DFT results

DFT-PBE gives a (10-10) slab of HfW5N6 (P-31m) (4.3-Å-thick slab) a work function φ of 4.41 eV. DFT-PBE gives a (100) slab of ZrVSi (P4/nmm) (7.4-Å-thick slab) a work function φ of 3.91 eV. DFT-PBEsol predicts that a (010) slab of Ti2Ni2GeSi (P21/m) (7.3-Å-thick slab) has a work function φ of 4.50 eV. DFT-PBE predicts that a (11-20) slab of AlV (P-6m2) (5.5-Å-thick slab) has a work function φ of 4.08 eV. DFT (LDA) predicts that a (001) slab of TiNbN2 (I41/amd) (6.5-Å-thick slab) has a work function φ of 3.10 eV. DFT (LDA) gives a (11-20) slab of delta-tungsten mononitride (P-6m2) (8.5-Å-thick slab) a work function φ of 4.76 eV. Experimentally, WN (phase not stated) has a work function of 5 eV. DFT-PBEsol predicts that a (10-10) slab of NiAs-type chromium antimonide (P63/mmc) (7.0-Å-thick slab) has a work function φ of 4.81 eV. DFT-PBEsol predicts that a (001) slab of MoCrSiGe (P21) (14.5-Å-thick slab) has a work function φ of 4.13 eV.